DFT results

Formula, Space group, Theory, Result
Pd5CuAg2, I4/mmm, r²SCAN, ħω_p 5.59 eV; root-mean-square Fermi velocity 5.05 ×10⁵ m/s; figure of merit ρ0λ 9.32 ×10⁻¹⁶ Ω m²; minimum plasma frequency 5.39 eV; ħω_p (max) 5.97 eV; resistivity scaling figure of merit ρλ for the best axis 8.15 ×10⁻¹⁶ Ω m²
SrCaAu2Sb2, P-3m1, r²SCAN+rVV10, solar absorptance αs (opaque) 54 %; daylight transmission at 10 nm thickness 19 %; spectral width of the indefinite-permittivity range 0.00 eV; mean imaginary dielectric constant ε₂ due to interband transitions at wavelengths of 800 to 2500 nm 7.8
Cr5Mn, C2/m, r²SCAN, V/N 13 A^3/atom
Cs2Li3GaO4, Ibam, r²SCAN, EFG tensor eigenvalue Vzz for Cs -4.65 ×10²¹ V/m²; electric field gradient asymmetry η at the cesium nucleus 0.13; Cs quadrupolar coupling magnitude 0.386 MHz; highest nuclear quadrupole resonance frequency of cesium 0.083 MHz; EFG tensor eigenvalue Vzz for Ga 7.28 ×10²¹ V/m²; electric field gradient asymmetry η at the gallium nucleus 0.01
NiMoO4·H2O, C2/c, HSE, computed energy gap 4.3 eV
La3Sb2Te, Immm, r²SCAN+rVV10, 450 nm reflectance 35 %; 550 nm reflectance 34 %; 633 nm reflectance 33 %; 650 nm reflectance 33 %
Mn3ClF5, Cmmm, r²SCAN+U, closest Mn–F contact distance 2.06 angstrom; closest Mn–Cl contact distance 2.41 angstrom
La2Pt4AgSn3, P-4m2, r²SCAN, ε2 at 3 eV excluding the intraband (Drude) term 10; ε2 at 5 eV excluding the intraband (Drude) term 7.0
LaPd2Al, P6_3/mmc, r²SCAN, modulus of elasticity in shear 32.2 GPa; modulus of elasticity in tension 86.3 GPa; Poisson's ratio ν 0.34; density ρ 7.55 g/cm^3; inverse volume compressibility 88.3 GPa; universal anisotropy factor AU 0.24
Rh2GaB2, I4/mmm, r²SCAN, 450 nm reflectance 42 %; 550 nm reflectance 31 %; 633 nm reflectance 34 %; 650 nm reflectance 35 %
BiCu6O8, Fm-3m, r²SCAN+U, mean net atomic charge of Bi from Bader analysis 2.22 e; mean net atomic charge of Cu from Bader analysis 1.12 e; mean net atomic charge of O from Bader analysis -1.12 e
BaPt4In6, P-6m2, r²SCAN, spectral width of the indefinite-permittivity range 0.00 eV; mean imaginary dielectric constant ε₂ due to interband transitions at wavelengths of 800 to 2500 nm 49